orthorhombic Tb₃Ag₃Ga₈ in Immm, orthorhombic was studied in r²SCAN, where its interband part of Im ε(ω) at a photon energy of 0.5 eV equals 51, its interband part of Im ε(ω) at a photon energy of 0.75 eV equals 40, its interband part of Im ε(ω) at a photon energy of 1 eV equals 36, its interband part of Im ε(ω) at a photon energy of 1.25 eV equals 36, its interband part of Im ε(ω) at a photon energy of 1.5 eV equals 33 and its interband part of Im ε(ω) at a photon energy of 2 eV equals 33.